Calculated properties

Task: estimate the r²SCAN+D3(BJ) result for Ga4In4SSe7 (#6) (ε_[010] = -2.4%, uniaxial).
Answer: maximum distance from In to its first-shell neighbors 2.616 angstrom and mean ε_trans 0.590 %

Task: estimate the DFT-PBE result for InZnCuSb2 (#47) (under 3 GPa).
Answer: maximum distance from In to its first-shell neighbors 3.086 angstrom and change in cell volume -4.893 %

Q: What does PBE+D3(BJ) give for In3NSb2 (Immm) (at 4.5 GPa)?
A: The maximum distance from In to its first-shell neighbors is 2.668 angstrom and the change in cell volume is -6.923 %.

Q: What does DFT-PBE give for In4AsPSb2 (#6) (ε_[100] = +1%, uniaxial)?
A: The maximum distance from In to its first-shell neighbors is 2.878 angstrom and the mean ε_trans is -0.338 %.

Q: What does DFT-PBE give for In7AlP2As6 (Pm) (at 2 GPa)?
A: The maximum distance from In to its first-shell neighbors is 2.657 angstrom and the change in cell volume is -3.565 %.

Q: What does DFT-PBEsol give for InScY2N4 (#10) (ε_biax = -1% in the (010) plane)?
A: The maximum distance from In to its first-shell neighbors is 2.381 angstrom and the out-of-plane strain normal to (010) is 0.584 %.

Q: What does DFT-r2SCAN give for AlGa2In2As5 (#8) (ε_[001] = +0.5%, uniaxial)?
A: The maximum distance from In to its first-shell neighbors is 2.642 angstrom and the mean ε_trans is -0.166 %.

Q: What does DFT-PBEsol give for Al2Ga3InN6 (#8) (ε_[100] = -1%, uniaxial)?
A: The maximum distance from In to its first-shell neighbors is 2.126 angstrom and the mean ε_trans is 0.271 %.

Q: What does DFT (LDA) give for AgZn2InSe4 (Pm) (-2.4% biaxial strain in the (001) plane)?
A: The maximum distance from In to its first-shell neighbors is 2.604 angstrom and the out-of-plane strain normal to (001) is 2.777 %.

Q: What does DFT-r2SCAN give for In2GaAsSb2 (Imm2) (+3.6% biaxial strain in the (010) plane)?
A: The maximum distance from In to its first-shell neighbors is 2.867 angstrom and the out-of-plane strain normal to (010) is -1.903 %.

Q: What does DFT-PBEsol give for In4Ag2LiNaS8 (#5) (ε_biax = +3% in the (001) plane)?
A: The maximum distance from In to its first-shell neighbors is 2.517 angstrom and the out-of-plane strain normal to (001) is -2.929 %.

Task: estimate the DFT-PBE result for InGa3AlSb5 (Imm2) (-2.4% biaxial strain in the (001) plane).
Answer: maximum distance from In to its first-shell neighbors 2.815 angstrom and out-of-plane strain normal to (001) 2.167 %

Q: What does DFT-PBEsol give for GaTl2InSe4 (#10) (ε_biax = +1% in the (001) plane)?
A: The maximum distance from In to its first-shell neighbors is 2.771 angstrom and the out-of-plane strain normal to (001) is -0.754 %.

Q: What does DFT-PBEsol give for ordered Sc0.75In0.25N (#12) (ε_biax = -1% in the (001) plane)?
A: The maximum distance from In to its first-shell neighbors is 2.334 angstrom and the out-of-plane strain normal to (001) is 0.653 %.

Task: estimate the DFT-PBEsol result for ordered In0.75Ga0.25P (#25) (ε_biax = -1.5% in the (001) plane).
Answer: maximum distance from In to its first-shell neighbors 2.539 angstrom and out-of-plane strain normal to (001) 1.569 %

Task: estimate the DFT-PBE result for monoclinic In2Ge2O7 (ε_[100] = +1.6%, uniaxial).
Answer: maximum distance from In to its first-shell neighbors 2.282 angstrom and mean ε_trans -0.568 %

Q: What does DFT-PBE give for GaIn2P2As (#44) (ε_biax = +0.75% in the (001) plane)?
A: The maximum distance from In to its first-shell neighbors is 2.645 angstrom and the out-of-plane strain normal to (001) is -0.735 %.

Task: estimate the DFT-PBE result for Mg2AuIn (Pmm2) (+2% biaxial strain in the (010) plane).
Answer: maximum distance from In to its first-shell neighbors 3.530 angstrom and out-of-plane strain normal to (010) -1.334 %

Task: estimate the rev-vdW-DF2 result for GaInCl2Br2 (#12) (ε_biax = +1% in the (100) plane).
Answer: maximum distance from In to its first-shell neighbors 3.739 angstrom and out-of-plane strain normal to (100) -1.078 %

Task: estimate the DFT-r2SCAN result for NiAuAg6In4 (Cm) (+2% biaxial strain in the (010) plane).
Answer: maximum distance from In to its first-shell neighbors 3.348 angstrom and out-of-plane strain normal to (010) -2.062 %

Task: estimate the DFT-PBE result for AlIn2Sc3N6 (#12) (ε_biax = -1.5% in the (001) plane).
Answer: maximum distance from In to its first-shell neighbors 2.323 angstrom and out-of-plane strain normal to (001) 0.900 %

Q: What does DFT-PBEsol give for InB2N3 (#36)?
A: The maximum distance from In to its first-shell neighbors is 2.329 angstrom.

Q: What does DFT-r2SCAN give for AlGa2InSb4 (#25) (ε_[100] = -0.5%, uniaxial)?
A: The maximum distance from In to its first-shell neighbors is 2.801 angstrom and the mean ε_trans is 0.116 %.

Task: estimate the DFT-r2SCAN result for AlIn2As3 (#6) (ε_[100] = -1.2%, uniaxial).
Answer: maximum distance from In to its first-shell neighbors 2.647 angstrom and mean ε_trans 0.321 %

Task: estimate the DFT-r2SCAN result for ordered InP0.75As0.25 (#8) (ε_biax = +0.5% in the (001) plane).
Answer: maximum distance from In to its first-shell neighbors 2.636 angstrom and out-of-plane strain normal to (001) -0.425 %

Q: What does DFT-PBEsol give for In2Cu (#38) (under 2 GPa) (remark: doubtful)?
A: The maximum distance from In to its first-shell neighbors is 3.275 angstrom.

Task: estimate the DFT-PBEsol result for BiInAu10 (#5) (ε_biax = -0.5% in the (100) plane).
Answer: maximum distance from In to its first-shell neighbors 2.977 angstrom and out-of-plane strain normal to (100) 0.585 %

Task: estimate the DFT-PBEsol result for In3Au3Ti2 (#38) (under 3 GPa).
Answer: maximum distance from In to its first-shell neighbors 3.087 angstrom and change in cell volume -2.373 %

Q: What does DFT-PBEsol give for SnCuInAg (#6) (ε_biax = +2.4% in the (001) plane)?
A: The maximum distance from In to its first-shell neighbors is 3.207 angstrom.

Q: What does DFT-PBE give for InZnY (#74)?
A: The maximum distance from In to its first-shell neighbors is 3.392 angstrom.

Task: estimate the DFT-PBE result for GaInPAs (#25) (ε_biax = -0.75% in the (001) plane).
Answer: maximum distance from In to its first-shell neighbors 2.629 angstrom and out-of-plane strain normal to (001) 0.698 %

Task: estimate the DFT-PBE result for InAuO3 (#15).
Answer: maximum distance from In to its first-shell neighbors 2.393 angstrom